With r2SCAN+rVV10, we obtain for the reaction O-H* + HfCp(NMe2)3 → O-Hf(C5H5)(NMe2)2* + HNMe2 (HfCp(NMe2)3 = (cyclopentadienyl)tris(dimethylamido)hafnium) at a full inhibitor layer of methanethiol (bound by MeSH + OH* → CH3S* + H2O; 3.3 per nm²), less one molecule per cell, on a-HfO2 slab with 6.7 surface OH per nm² (A = 1.19 nm² per cell) (remark: one patch of a glass that a learned potential made) a Bader charge of the reacting O atom at the transition state of -1.32 e, a Bader charge of the reacting H atom at the transition state of 0.43 e, a Bader charge of the reacting Hf atom at the transition state of 2.36 e and a Bader charge of the reacting N atom at the transition state of -1.16 e.

With LAK with a full core hole on r2SCAN geometries, we obtain for an O atom (neighbours Ga at 1.88 Å (which has 5 O), Ga at 2.02 Å (5 O), In at 2.20 Å (6 O), In at 2.23 Å (5 O)) in amorphous In-Ga oxide (In:Ga = 1:1) (defect-free, quenched sample 2, 1 eV broadening, energy scale calibrated to ZnO's measured peak) (remark: such values missed their lab check; a learned potential made the glass) an onset of the O K-edge absorption (where the cross-section reaches 0.25 Mb) of 532.53 eV, a centroid of the O K-edge absorption (over 528 to 548 eV) of 538.60 eV, a peak energy of the O K-edge absorption (1st of 3 peaks) of 534.8 eV, a peak energy of the O K-edge absorption (2nd of 3 peaks) of 537.5 eV and a peak energy of the O K-edge absorption (3rd of 3 peaks) of 539.6 eV.

With transition-state theory on r2SCAN+rVV10, we obtain for the reaction HfCl4 → HfCl4* (between the inhibitors) at a full inhibitor layer of acetylacetone (enol) (bound by Hacac → C5H7O2* + ½ H2; 3.4 per nm²), less one molecule per cell, on TiN(100) (clean surface) (at a gas pressure of 10 Pa, in a 1.78 nm² simulation cell) (remark: not checked against measurements; from a constrained structure, not a true saddle; the top may be a constrained point on the way into the layer; with estimated vibrations) a log10 of the net rate per site in s⁻¹, ignoring competing reactions (150 °C) of 4.2, a log10 of the net rate per site in s⁻¹, ignoring competing reactions (250 °C) of 4.1 and a log10 of the net rate per site in s⁻¹, ignoring competing reactions (350 °C) of 4.0.

Calculations on a surface Ga atom (bonded to 3 O and F; 3.0 Å below the surface's top heavy atom; one of 4 alike) of fluorinated β-Ga2O3(010), with 2.9 terminal F and 8.7 bridging F per nm² with r2SCAN ΔSCF on r2SCAN+rVV10 geometries (remark: its lab check passed, but had no case like this; the surface is metastable, as it has a lower form; its calibration, in a metal, may not carry over) yield a core-level Ga 2p3/2 binding energy (from the vacuum level, calibrated to one measured line) of 1124.95 eV.

With r2SCAN+rVV10 on rescaled rev-vdW-DF2 geometries, we obtain for W in place of one Si atom in the top plane of the Si-terminated TaSi2(10-12) surface (remark: the same calculation in rev-vdW-DF2 missed its lab check on pure metals) a substitution energy (W taken from solid W, Si returned to solid Si) of 3.27 eV and a segregation energy (from the like site 4.2 Å deep, negative if this site is favored) of 0.80 eV.

Calculations on Hf0.5Zr0.5O2:Sr (Pca2₁, 3.12% cation-site substitution, 1.56% of O sites vacant for charge balance) (ε_biax = 0%, (001) film, one Zr16Hf15SrO63 SQS, monodomain, axes: 1 long, 3 along P (P = 0 in fluorite)) with DFT-LDA (remark: not checked against measurements) yield an elastic constant C11 of 395 GPa, an elastic constant C22 of 380 GPa, an elastic constant C33 of 372 GPa, an elastic constant C23 of 129 GPa, an elastic constant C13 of 130 GPa and an elastic constant C12 of 161 GPa.

Calculations on the reaction Al-O + HF → Al-F + H-O of one molecule with one Al-O bond in amorphous Al2SiO5 (at one 1.7 Å bond picked for a low transition state and for a low product, with the attacked Al bonded to 4 O, and the leaving O to 2 Al at an angle of 126° to the bond) with r2SCAN+rVV10 (remark: this method missed its lab check on reaction energies; a learned potential made the glass; other bonds change too; the search is unsure in glasses with a metal; the molecule falls apart with no barrier; the attacked bond doesn't fully break) yield a reaction energy (from the free gas and the empty glass, negative if favourable) of -2.15 eV.

With HSE, we obtain for an N atom (bonded to 1 F at 1.43 Å and 2 Si at 1.71 to 1.73 Å; bonded to the added F; 0.7 Å into the amorphous Si3N4 from the interface) at an N dangling bond (backed by two Si) with added F (charge 0; at the interface) in a stack of (001)Si/Si3N4 structure (remark: one small model of the interface) an intrinsic-atomic-orbital (IAO) charge of N (ground state) of -0.57 e.

Calculations on a nearest-neighbor F_i–N_O pair in InGaZnO4 (space group No. 10) (cation-ordered structure, lowest-energy configuration for each charge state) with r²SCAN (remark: the pair may not be bound; not checked against measurements) yield a relaxation volume (charge -1, Fermi level at the valence band top) of 7.6 Å³ and a relaxation volume (charge -1, Fermi level at the conduction band bottom) of 4.5 Å³.

Calculations on manganese hopping between interstitial positions in monoclinic ZrO2 (path: the lowest for long-range travel along one line, charge +3) with HSE (remark: a rival form or path lies close; not checked against measurements) yield a migration volume (positive if pressure raises the barrier) of 6.4 Å³.

Calculations on an ordered monolayer of the carboxylic acid C11H5F17O2 (R-COOH → RCOO* + H*, R = 1H,1H,2H,2H-perfluorodecyl, H* on a surface anion) on unmodified WO3(001) in the monoclinic phase (grafting density 3.69 molecules/nm², 2 per simulation cell) with BEEF-vdW on rev-vdW-DF2 geometries (remark: this kind of calculation missed its lab check; such changes were mostly too negative; protons moved, so the layer isn't quite the equation's product) yield a change in work function on coating (the step in the vacuum level, with no band bending) of -0.59 eV.

Calculations on Ru_4 on clean β-Si3N4(0001) (lowest-energy isomer identified, without surface reaction) with r2SCAN+rVV10 (remark: this method missed its lab check; the surface is metastable, as it has a lower form) yield a binding energy per atom against isolated adatoms (positive if bound) of 0.15 eV, an energy per atom relative to the bulk metal of 1.20 eV, a binding energy per atom against free atoms (positive if bound) of 5.47 eV and an energy to split into adsorbed clusters of 2 and 2 atoms of 0.25 eV.

Calculations on layered hexagonal phase of Al0.75Sc0.25N with an yttrium cation fraction of 4.17%, constrained to stay flat (0 GPa, Al34Sc12Y2N48 quasirandom supercell, single configuration) with r²SCAN (remark: not checked against measurements) yield an energy relative to the wurtzite phase of 140.1 meV per formula unit.

Calculations on a Zn atom (bonded to 4 O; 2.27 Å from the defect) at an O vacancy (charge +2; the missing O was bonded to 4 Zn; nearest metals Zn at 2.1 Å, Zn at 2.3 Å, Zn at 2.3 Å, Zn at 2.4 Å and Zn at 2.9 Å) in amorphous Ga-Zn-O with Ga:Zn = 1:5 with LAK on r2SCAN geometries (remark: such values missed their lab check; a learned potential made the glass) yield a quadrupole coupling C_Q of ⁶⁷Zn of -28.4 MHz.

With harmonic transition-state theory on RPBE//rev-vdW-DF2, we obtain for Cl-precovered Rh(111) (4.0 × 10¹⁴ Cl cm⁻²): H2* → 2 H* (in-plane cell area 1.01 nm²) a log10 of the backward rate constant in s⁻¹ (300 °C, per site at unit coverages) of 10.8 and a log10 of the reaction probability per collision from the gas (300 °C, if the layer doesn't block it) of -1.7.

Calculations on CH2CHCCH* → CH2CHCC* + H* on Al/Rh-terminated RhAl(110) with optB88-vdW//rev-vdW-DF2 (remark: the same calculation in rev-vdW-DF2 missed its lab check) yield an activation barrier from the adsorbed reactant of 1.15 eV and an energy of the transition state relative to the gas-phase reactant of -1.01 eV.